First-principles data

[r2SCAN on r2SCAN+rVV10 geometries] F-terminated amorphous Al2O3 (7.2 F nm⁻²), surface Al atom (bonded to F and 4 O, and to As of the adsorbate; 1.8 Å below the adsorbate-free surface's top heavy atom) beside intact adsorbed AsH3, surface coverage 0.90 nm⁻² (remark: one small patch, and a learned potential made the glass; the surface is metastable, as it has a lower form): Bader charge of Al (ground state) = 2.50 e, Bader charge of Al (with the core hole, counting its charge) = 2.81 e
[r2SCAN on r2SCAN+rVV10 geometries] F/AlN(0001) at θ = 0.75 F per surface Al, surface Al atom (bonded to 3 N, and to F of the adsorbate; 1.8 Å below the adsorbate-free surface's top heavy atom; one of 2 alike) beside intact adsorbed WF6, surface coverage 1.00 nm⁻² (remark: the slab has an unscreened polarization field; a bond of the surface opens): Bader charge of Al (ground state) = 2.43 e, Bader charge of Al (with the core hole, counting its charge) = 2.77 e, range of the initial-state Al 2p3/2 shifts over the like atoms (highest less lowest) = 0.18 eV